DFT results

Ag_i in a-SiCN:H ([H] = 21 at.%), charge q = -1, EF − E_VBM = Eg/2, mean of the per-cell minimum-energy sites; r2SCAN (remark: not checked against measurements; the glass is a bond-switching model; the guest binds to a flaw of the glass in some cells; the glass settled further in some cells); solution energy relative to bulk Ag 1.29 eV; solution energy relative to an isolated Ag atom -1.58 eV
monoclinic HfO2 in P21/c, F on O's site next to Zr on Hf's site, charge 0, spin 1/2, on the O site with 3 Hf at a mean 2.08 Å, about C1 symmetry, nucleus: Hf with 7 O at 2.06 to 2.24 Å, 3.36 Å from the atom with the most spin; DD-PBE0 on HSE06 geometries (remark: hardly checked against measurements for such a metal; the isotropic part lacks core polarization); A_iso(¹⁷⁷Hf) -8.33 MHz; ¹⁷⁷Hf dipolar HFC A_dip (A∥ = A_iso + 2A_dip) 2.14 MHz
(111) face of bare silver, ordered monolayer of the phosphonic acid C11H26NO3P (R-PO(OH)2 → RPO3H* + ½ H2, R = 11-aminoundecyl), Γ = 3.47 molecules nm⁻², 1/cell; BEEF-vdW on rev-vdW-DF2 geometries (remark: this kind of calculation missed its lab check; such changes were mostly too negative); work-function modification Δϕ due to the coating -0.98 eV
(110)-oriented germanium in which every top surface atom carries one F atom, etch step (*Ge)(*GeF)GeF2 + HF(g) → (*Ge)GeF3 + *GeHF (HF breaking the Ge-Ge chain bond; once the site has reacted with 1 F2), A_cell = 1.36 nm²; RPBE//r²SCAN+rVV10 (remark: not checked against measurements); adsorption energy E_ads before reaction (negative = exothermic) -0.07 eV; ΔE (separated reactants → product) 0.41 eV
cubic metallic rhodium in #225, stretched along [111] with all other stress components relaxed to a constant 4 GPa hydrostatic pressure, stress and strain in excess of their hydrostatic values; PBEsol (remark: not checked against measurements; in r2SCAN an instability sets in before the peak); ideal tensile strength (first maximum of the true stress) 46.5 GPa; ε_eng at peak tensile stress 22.5 %
(0001) surface of β-Si3N4 bearing 6.0 NH2 and 6.0 NH per square nanometer, band of the bend of NH bonded to two Si (mixed with the wag of NH2 bonded to Si; torsion of NH2 bonded to Si; the lower in wavenumber of 2 such; one mode per cell) at the reacting site after the step Mo(CO)6 → Mo(CO)5* + CO, 1.5 nm² per periodic cell; r²SCAN+rVV10 (remark: not checked against measurements; the product may have lower forms; less sure, as it couples to atoms that were held); IR intensity per cell with the field normal to the surface 3.5 km/mol
bare Ir(111), band of the bend of CH bonded to two C and Co (mixed with the C-C stretch of CH bonded to two C and Co; the 4th highest in wavenumber of 6 such; 2 modes per cell) at the reacting site after the step CoCp(CO)2 → Co(C5H5)(CO)* + CO*, 1.0 nm² cell; PBEsol (remark: such values missed their lab check in r2SCAN+rVV10; the product may have lower forms); intensity-weighted centroid of the harmonic frequencies 986 cm⁻¹
monoclinic zirconium oxide in #14, complex of a substitutional lanthanum impurity at the zirconium site and a missing oxygen atom (La_Zr–v_O), charge -2, spin 1/2, on the O site with 3 Zr at a mean 2.09 Å, about C1 symmetry, nucleus: Zr with 7 O at 2.06 to 2.26 Å, 3.55 Å from the atom with the most spin; r²SCAN on HSE06 geometries (remark: hardly checked against measurements for such a metal; the orbital term is left out, and may be large; the isotropic part lacks core polarization; in a test radical the isotropic part was over 25% off the all-electron value); axial hyperfine parameter b of ⁹¹Zr (defined by A∥ = a + 2b) -0.64 MHz
C_Si + F near the 4H-SiC/SiO2 interface (polar faces), 0.8 Å deep in 4H-SiC, interface 1, Si-face (0001) 4H-SiC/SiO2; TASK (remark: one site in one model; one charge is only metastable; the same calculation in HSE06 missed its lab check); ε(0/-1) − E_VBM, 4H-SiC 3.74 eV
amorphous In-Ga oxide (In:Ga = 1:2), O atom (bonded to 1 In and 2 Ga at 1.82 to 2.07 Å), defect-free, quenched sample 8; LAK on r²SCAN geometries (remark: such values missed their lab check; a learned potential made the glass); C_Q (e²qQ/h) of ¹⁷O 5.12 MHz
gas-phase reaction CH2CCHCHCHCCH → CH2CCHCCCCH + H2; r²SCAN+rVV10//PBE0-D3(BJ) (remark: not checked against measurements); molar enthalpy of reaction at 298 K 178.7 kJ/mol
V_O near the a-La2O3/a-HfO2 interface, mixed Hf/La coordination (3 Hf, 1 La), 1.2 Å inside a-HfO2 from interface 2; HSE06 (remark: one site in one model; the glass itself may hold the carrier; a lower structure may be missing; this method missed its lab check; includes rebonding); ΔQ = (Σ mi ΔR_i²)^½ between charge states +2 and 0 22.4 amu^½ Å
rutile TiO2 in P42/mnm, Ir on Ti's site, net spin 2 μB at charge +3 and 3 μB at charge +2; HSE06 + one-dimensional multiphonon theory (remark: the spin is unsure; depends on the cell's size; the host also self-traps holes; other routes probably dominate; such values missed their lab check badly, and real capture can be far faster); direct nonradiative multiphonon hole capture cross section at T = 300 K, initial charge state +2 1.4e-20 cm²; direct nonradiative multiphonon hole capture cross section at T = 150 K, initial charge state +2 1.7e-20 cm²; direct nonradiative multiphonon hole capture cross section at T = 450 K, initial charge state +2 1.2e-20 cm²; hole capture coefficient Cp at 300 K by direct multiphonon capture, initial charge state +2 1e-13 cm³/s; apparent activation energy Eσ for hole capture at charge +2, from the cross-section near 300 K -0.01 eV
HfSiO4 in I41/amd, Y on Hf's site next to a vacancy of O, charge 0, spin 1/2, about Cs symmetry, nucleus: Si with 3 O at 1.61 to 1.62 Å, with the most spin; HSE06 (remark: this charge is never the stable one; the isotropic part lacks core polarization); ²⁹Si HFC Axx (principal value of smallest magnitude) -509 MHz; ²⁹Si A-tensor principal component of second-largest magnitude -511 MHz; ²⁹Si principal hyperfine coupling constant of largest magnitude -642 MHz
C in Fd-3m, Ir on C's site, net spin 0 μB at charge +1 and 1 μB at charge 0; r2SCAN (remark: such values missed their lab check); lattice relaxation energy in charge state +1, starting from the relaxed structure of charge state 0 0.30 eV; dimensionless Huang–Rhys coupling constant S for the defect relaxing in charge state +1 from its charge 0 geometry 9.9; effective phonon energy at charge +1, +1/0 configuration coordinate 30 meV; lattice relaxation energy in charge state 0, starting from the relaxed structure of charge state +1 0.25 eV; dimensionless Huang–Rhys coupling constant S for the defect relaxing in charge state 0 from its charge +1 geometry 9.0; effective phonon energy at charge 0, +1/0 configuration coordinate 28 meV
quartz (silicon dioxide) in #154, complex of a substitutional arsenic impurity at the silicon site and a substitutional magnesium impurity at the silicon site (As_Si–Mg_Si), ground-state structure at each charge state q; r2SCAN (remark: not checked against measurements); lowest principal value of the force dipole tensor at defect charge q = -1, Fermi level at the top of the valence band (positive when it dilates the crystal) -0.5 eV; middle eigenvalue of the elastic dipole tensor, charge state -1, EF at the valence band maximum (positive for lattice expansion) 2.4 eV; P1 in the -1 charge state for EF = Ev (elastic dipole principal values ordered P1 ≥ P2 ≥ P3, positive for dilatation of the crystal) 7.5 eV
CaMgSi2O6 in the amorphous state, one He atom, at the minimum-energy site of one simulation cell, centre 2.6 Å from the closest atom of the guest-free glass, closest contact He···O = 2.63 Å; rev-vdW-DF2 on r²SCAN+rVV10 geometries (remark: not checked against measurements; a learned potential made the glass); dissolution energy (referenced to the free gas, negative if favorable) 0.14 eV
GeSe in the amorphous state, reaction Ge-Se + HCl → Ge-Cl + H-Se of one molecule with one Ge-Se bond, at one Ge–Se bond taken as typical, 2.43 Å long and at 104° to the leaving atom's other bond, attacked Ge coordinated to 2 Se and 1 Ge, leaving Se to 2 Ge; PBE0-D3(BJ) on r²SCAN+rVV10 geometries (remark: the same calculation in r2SCAN+rVV10 missed its lab check on reaction energies; a learned potential made the glass; the attacked bond doesn't fully break); ΔrE relative to the infinitely separated molecule and glass, negative if exoergic 0.56 eV
amorphous In-Ga-Zn oxide (In:Ga:Zn = 3:1:1), O atom (bonded to 2 In and 2 Zn; 3.15 Å from the defect) at an O vacancy (charge +2; the missing O was bonded to 3 In and 1 Zn; nearest metals In at 2.2 Å, In at 2.4 Å, Zn at 2.7 Å, In at 2.7 Å and Zn at 2.9 Å); HSE06 on r²SCAN geometries (remark: such values missed their lab check; a learned potential made the glass); C_Q (e²qQ/h) of ¹⁷O -2.22 MHz
non-crystalline In-Ga oxide of metal composition In:Ga = 1:5, In atom (bonded to 5 O at 2.06 to 2.21 Å), non-defective cell, melt-quench realization 5; LAK on r²SCAN geometries (remark: such values missed their lab check, which had only other elements; a learned potential made the glass); ¹¹⁵In nuclear quadrupole coupling constant (C_Q) -220 MHz
cubic gallium(III) arsenide, substitutional palladium impurity at the gallium site (Pd_Ga), charge -1, spin 1, about C3v symmetry, nucleus: As with 3 Ga at 2.41 Å and 1 Pd at 2.46 Å, 2.46 Å from the atom with the most spin; r²SCAN on HSE06 geometries (remark: the ground state is unsure; sensitive to the k-mesh); ⁷⁵As NQCC -82.5 MHz; spin density integrated over the atom's Voronoi cell 0.019 electrons
antimony tritelluride, struck Sb lattice atom, tetradymite structure, bonded to 6 Te, 140-atom cell at 0 K, at r2SCAN+rVV10's lattice; r²SCAN molecular dynamics (remark: not checked against measurements; an atom ends near the limit at which its site counts as vacant); Ed,min for a Frenkel pair of any atom, not just the primary knock-on atom, over 12 directions tried 4.19 eV
polar orthorhombic (Pca21) Hf0.5Zr0.5O2 with Al on 3.12% of the cation sites and P on 3.12% of the cation sites, σ = 0, Hf15Zr15AlPO64 SQS (one configuration), homogeneous P reversal through Pbcm, O anions traversing the metal planes; LDA (remark: not checked against measurements); energy barrier to polarisation reversal, ΔEb 153.4 meV per formula unit; energy difference between the reversed and initial states at fixed dopant positions -11.7 meV per formula unit; spontaneous polarization Ps (half the switched charge along c) 75.0 μC/cm2
amorphous HfO2/amorphous Al2O3 heterostructure, Al atom (bonded to 3 O at 1.84 to 1.85 Å; 1.8 Å from the defect's centre; at the interface) at an O vacancy (charge 0; 0.5 Å into the amorphous HfO2 from the interface) in a stack; r²SCAN ΔSCF on HSE06 geometries (remark: atoms' shifts narrowly missed their lab check; one small model of the interface; the frozen core made Al's shifts 12% off in test molecules); aluminum 2p binding energy minus its average over the interior of the amorphous Al2O3 lacking the defect -0.80 eV